PBEsol gives Sc₆RuP₂ in P6̄2m, #189 a bulk modulus of 96 GPa.

SevenNet-0+D3(BJ) (machine-learned potential) predicts that Sr₂CdTeO₆ in C2/m, #12 has a bulk modulus of 114 GPa.

rVV10 predicts that V2MnBr6 in C2/m (remark: not the ground state) has a bulk modulus of 26 GPa.

vdW-DF2 predicts that ordered Ga₂SiSe₀.₅S₀.₅ in I4̄, #82 has a bulk modulus of 45 GPa.